[ωB97M-V//ωB97X-D3(BJ)] the gas-phase dissociative electron attachment e⁻ + AuF → Au⁻ + F (remark: not checked against measurements; unsure, as CCSD(T) disagrees): thermochemical threshold at 0 K = 1.20 eV
[B2GP-PLYP-D3(BJ)//ωB97X-D3(BJ)] ionizing electron–InF(NH₂)₂ collision in the gas phase that yields the InF(NH₂) cation, a neutral NH₂ fragment and 2 free electrons (remark: not checked against measurements): thermochemical threshold at 0 K = 10.71 eV
[B2GP-PLYP-D3(BJ)//ωB97X-D3(BJ)] gas-phase dissociative electron attachment e⁻ + CH2(SiMe3)2 → CH2SiMe3 + SiMe3⁻, parent molecule: bis(trimethylsilyl)methane (remark: not checked against measurements): thermochemical threshold at 0 K = 3.11 eV
[B2GP-PLYP-D3(BJ)//ωB97X-D3(BJ)] gas-phase dissociative electron attachment e⁻ + GaMe2(OAc) → GaMe(OAc) + CH3⁻ (remark: not checked against measurements): thermochemical threshold at 0 K = 3.34 eV
[r2SCAN-D4//ωB97X-D3(BJ)] gas-phase DI channel e⁻ + PH₃ → 2e⁻ + PH₂⁺ + H (remark: not checked against measurements): thermochemical threshold at 0 K = 13.51 eV
[ωB97M-V//ωB97X-D3(BJ)] gas-phase ion-pair formation e⁻ + B(OEt)2 → B(OEt)⁻ (as loosely held pieces) + OEt⁺ (rearranged) + e⁻ (remark: not checked against measurements): thermochemical threshold at 0 K = 8.88 eV
[PBE0-D3(BJ)//ωB97X-D3(BJ)] the gas-phase dissociative ionization e⁻ + Ir(NMe2)3 → Ir(NMe2)2⁺ + NMe2 + 2 e⁻ (remark: not checked against measurements; a ground state's spin is unsure): thermochemical threshold at 0 K = 9.92 eV
[B2GP-PLYP-D3(BJ)//ωB97X-D3(BJ)] CHF₂ + F⁺ + 2e⁻ channel in the electron ionization of gas-phase CHF₃ (remark: this method's mean absolute error is over its lab check's limit): thermochemical threshold at 0 K = 22.68 eV
[CCSD(T)//ωB97X-D3(BJ)] electron-attachment-induced NH₂ loss from gas-phase TaO(NH₂)₃ giving TaO(NH₂)₂⁻ (remark: not checked against measurements): thermochemical threshold at 0 K = 3.50 eV
[r2SCAN-D4//ωB97X-D3(BJ)] TiCl₂ + Cl⁺ + 2e⁻ channel in the electron ionization of gas-phase TiCl₃ (remark: not checked against measurements): thermochemical threshold at 0 K = 17.72 eV
[PBE0-D3(BJ)//ωB97X-D3(BJ)] the gas-phase dissociative ionization e⁻ + Rh(dmae) → Rh⁺ + dmae + 2 e⁻, dmae: 2-dimethylaminoethoxo (remark: not checked against measurements; a ground state's spin is unsure; an atom's spin-orbit lowering may be too small): thermochemical threshold at 0 K = 10.51 eV
[B2GP-PLYP-D3(BJ)//ωB97X-D3(BJ)] the gas-phase dissociative electron attachment e⁻ + S(OH)(OEt) → S(OEt) + OH⁻ (remark: not checked against measurements): thermochemical threshold at 0 K = 1.27 eV